Q: What does PBEsol give for TiSi2O6 (space group C2, no. 5) ((100)-plane biaxial strain: +1%)?
A: The low-frequency dielectric constant is 5.5.

Task: estimate the r2SCAN+rVV10 result for SnHgZnTe3 (space group Cm, no. 8).
Answer: electron effective mass 0.37 mₑ

Task: estimate the MACE-MPA-0 (machine-learned potential) result for Ag5CuIn2 (space group Pmm2, no. 25) (remark: without LO-TO splitting).
Answer: highest-frequency Γ mode without LO–TO splitting 151 cm-1

Q: What does PBE give for FeMnPdNi (space group Pmmm, no. 47) (lattice fixed to that of FePtPdNi)?
A: The DOS near E_F (about ±0.2 eV) is 1.014 states/eV per atom, the Fermi velocity averaged over the Fermi surface is 3.229 10⁵ m/s, the spin polarization P close to the Fermi level is -59.43 % and the largest atomic spin magnetic moment is 3.536 Bohr magnetons.

Q: What does HSE06@PBE give for Ga5AlP3As3 (space group Cm) (+2% uniaxial strain along [100])?
A: The calculated electronic band gap is 1.84 eV.

Q: What does PET-OMAD-S (machine-learned potential) give for Cd4Zn2S3Se3 (space group P3m1, no. 156)?
A: The Hill-averaged shear modulus G_H is 18.62 GPa, the polycrystalline Young's modulus (Hill) is 50.44 GPa, the C11 is 80.13 GPa, the C12 is 46.27 GPa, the C13 is 40.90 GPa and the C33 is 106.3 GPa.

Q: What does PBEsol give for Fe2Pt3PdNi2 (space group Pmm2, no. 25) (ε_[001] = -0.8%, uniaxial)?
A: The cell length a is 3.737 angstrom, the b lattice parameter is 3.790 angstrom, the c-axis length is 7.390 angstrom, the mass density is 14.61 g/cm3, the avg. NN distance r_NN is 2.584 angstrom and the d_min(Pd–first shell) is 2.599 angstrom.

Task: estimate the HSE06 result for Zn10SSe8Te (space group Cm, no. 8).
Answer: calculated min. direct gap 2.095 eV